First-principles data

We ran phonons at Γ and the response to a field (r²SCAN) on Sn₅Ag₃P₆ (space group I4̄3m) (temperature: 900, bands: hse06, carriers: electrons, doping: 19) and found that its ε_s (AMSET input) is 19.4 and its ħω_po is 15 meV.
We ran DFT-r2SCAN on Al₂Si₇C₇N₂ (space group Pmn2₁) and found that its magnetization M is 0.00 μB/atom.